Calculated properties

Compound & Space group & Functional & Remark & Formation energy per atom [eV per atom] & measured \\
\hline
tetragonal intermetallic YSc$_2$Pd$_3$ & P4/mmm & PET-OMAD-S (machine-learned potential) & - & -0.88 & - \\
hexagonal intermetallic Sc$_2$Cu$_3$AgAl$_6$ & P$\bar{6}$m2 & DFT-r2SCAN & - & -0.34 & - \\
tetragonal CdHg$_2$Zn$_2$Se$_5$ (cadmium mercury zinc selenide) & I$\bar{4}$m2 & DFT-r2SCAN & - & -0.57 & - \\
orthorhombic BaCaZnAs$_2$ (barium calcium zinc arsenide) & Cmc2$_1$ & mBEEF & doubtful: it includes the strain energy of another functional's geometry & -1.12 & - \\
monoclinic Ca$_3$Ir$_2$B (calcium iridium boride) & C2/c & OFR2 & doubtful: it includes the strain energy of another functional's geometry & -0.46 & - \\
monoclinic K$_2$PbSn$_2$Se$_4$ (potassium lead tin selenide) & C2/m & DFT-PBEsol & - & -0.70 & - \\
orthorhombic Sr$_3$CaGe$_2$O$_8$ & Amm2 & DFT-r2SCAN & - & -2.71 & - \\
tetragonal intermetallic Ta$_2$Co$_3$Ni$_3$Al$_4$ & I4/mmm & N12 & - & -0.53 & - \\
trigonal Mg$_6$SSe$_5$ & P31m & PBEsol+D3 & doubtful: it includes the strain energy of another functional's geometry & -1.27 & - \\
orthorhombic potassium silver carbonate & Ibca & DFT-PBEsol & - & -1.36 & - \\
orthorhombic KSrBr$_3$ (potassium strontium bromide) & Cmcm & SevenNet-l3i5 (machine-learned potential) & - & -2.09 & - \\
Zr3PtRhPdAlIn2 & Pm & MACE-MPA-0 (machine-learned potential) & - & -0.77 & - \\
Cu3Au-type TiPt$_3$ & - & DFT-PBEsol & - & -0.89 & - \\
YNi4GaAl2 & R-3m & DFT-PBEsol & - & -0.53 & - \\
Ni2AuIn & P6mm & DFT-HSE06 & doubtful: it includes the strain energy of another functional's geometry & 0.04 & - \\
LaAlOSe2 & C2/m & MACE-MPA-0 (machine-learned potential) & - & -2.08 & - \\
Fe3Co2Ni7 & Pmmm & WC & doubtful: it includes the strain energy of another functional's geometry & -0.07 & - \\
tetragonal K$_2$CdGeO$_4$ & I$\bar{4}$ & DFT-PBEsol & - & -1.63 & - \\
tetragonal LaRhPdSi$_2$ (lanthanum rhodium palladium silicide) & I$\bar{4}$m2 & SevenNet-l3i5 (machine-learned potential) & - & -0.97 & - \\
monoclinic intermetallic Sc$_2$Co$_3$CuAu$_3$ & Cm & DFT-r2SCAN & - & -0.41 & - \\
hexagonal platinum ditelluride & P6$_3$mc & rev-vdW-DF2 & doubtful: it includes the strain energy of another functional's geometry & -0.29 & PtTe2 (P-3m1): formation enthalpy -14 kcal/mol (298 K) \\
orthorhombic intermetallic Y$_6$Rh$_5$Ga & Immm & DFT-PBEsol & - & -0.75 & - \\
LaAg3Sb2 & P-3m1 & PBEsol+D3 & doubtful: it includes the strain energy of another functional's geometry & -0.43 & - \\
tetragonal intermetallic CaMgAg$_4$Au & I$\bar{4}$m2 & DFT-PBEsol & - & -0.28 & - \\